First-principles data

formula	symmetry	system	functional	remark	added thermal resistivity at 300 K [m K/kW]
beta-Si3N4	P63/m	interstitial Li, charge +1, no free-carrier scattering, 1e20 defects/cm³, averaged over directions	r2SCAN + T-matrix and Boltzmann transport	this method missed its lab check on dopants that give free carriers; the defect's scattering is probably a little low; this method makes the pure crystal's conductivity far too high; rough, as an atom is too loosely held to be harmonic	0.90